r²SCAN+rVV10 run on Sr2Ni2As2N (010) in C2/m, 5.9 Å thick finished: electron work function = 3.7 eV
HISS run on BaPtTeO6 in P312 (remark: doubtful) finished: directionally averaged hole effective mass (harmonic mean) = 5.841 m_0
LDA run on NaRhS2 (11-20) in P-3m1, 9.0 Å thick finished: ionisation energy = 4.8 eV
HSE06 run on TiTa4NbGe3 in R3 finished: calculated band-gap energy = 0.0 eV
PET-OMat-S (machine-learned potential) run on La2CoPtGe4 in Amm2 finished: cell volume per atom = 20 Å³/atom
BEEF-vdW run on Mg7In in Fm-3m, Sn substituting for In, 1 in 8 finished: density of states within about 0.4 eV of the Fermi energy = 0.425 states/eV per atom
SOGGA11 run on Ba2Ca4AlPb in P-1 finished: density of states within about 0.4 eV of the Fermi energy = 0.736 states/eV per atom
HSE06 run on Ba2ScP2 in C2/c, neutral V_{P}, 30-atom simulation cell, with respect to the elemental phases (remark: doubtful: it includes the strain energy of another functional's geometry) finished: formation energy = 4.2 eV
PBEsol run on Zn3Se2Te (010) in Cc, 12.3 Å thick finished: surface energy γ = 0.4 J m⁻²
PBEsol run on Ge3Si2C in P3m1, neutral Si_{Ge} (next to 1 C), 54-atom simulation cell, with respect to the elemental phases finished: formation energy = -0.4 eV
HSE06 run on ordered Sn0.1875Ge0.8125 in Cm, Si_{Sn} (site 3 of 3), on 1 of 6 sublattice sites (remark: doubtful: it includes the strain energy of another functional's geometry) finished: substitutional energy = 0.0 eV
SG4 run on La2Nb25C27 in R-3m, well-separated dopants finished: density of states within about 0.4 eV of the Fermi energy = 0.367 states/eV per atom
r²SCAN+D3(BJ) run on Nb2Mo3S7Se3 in Cm finished: density of states within about 0.4 eV of the Fermi energy = 0.240 states/eV per atom
PBEsol run on Hf4InGaN2 in P-6m2, S_{N}, on 1 of 8 sublattice sites finished: density of states within about 0.4 eV of the Fermi energy = 0.340 states/eV per atom
LDA run on Sc4SnBiN2 in P-6m2, P_{N}, on 1 of 8 sublattice sites (remark: doubtful: it includes the strain energy of another functional's geometry) finished: substitutional energy = 2.2 eV
vdW-DF3-opt1 run on ScZrRuAg (110) in P4mm, 6.7 Å thick finished: density of states within about 0.2 eV of the Fermi energy = 0.738 states/eV per atom
r²SCAN run on ordered In0.5Ga0.5Se in P3m1 finished: calculated Eg^dir = 0.900 eV
r²SCAN run on CoPSe in P21/c, (100) surface, 11.1 Å film finished: E_vac − E_CBM = 4.6 eV
r²SCAN run on La3IrNi2Sn3 in P-62m, (10-10) surface, 12.8 Å film finished: electron work function = 2.6 eV
PBEsol run on RbCdInI4Br2 in C2 finished: static dielectric constant = 8
LDA run on Ba4O3 in P-43m, Cs_{Ba}, on 1 of 16 sublattice sites (remark: doubtful: the moment doesn't fit the electron count, so bands are partly filled on this k-mesh) finished: net spin magnetisation per cell = 0.777 Bohr magnetons, maximum spin magnetic moment on a single atom = 0.103 Bohr magnetons
r²SCAN run on FeCoGe4 in Cmmm finished: total magnetic moment per atom = 0.2 μ_B/atom
PBEsol run on Ti4VIr3 (100) in I4/mmm, 8.7 Å thick finished: total magnetic moment per atom = 0.2 μ_B/atom
HSE06 run on ordered Cs0.4Li0.6Br in C2/m, Se_{Br} (4-fold site), on 1 of 15 sublattice sites finished: calculated width of the largest electronic gap close to EF = 2.625 eV, calculated HOMO-LUMO energy gap ΔEHL = 1.968 eV, net spin magnetisation per cell = 1 Bohr magnetons, maximum spin magnetic moment on a single atom = 0.532 Bohr magnetons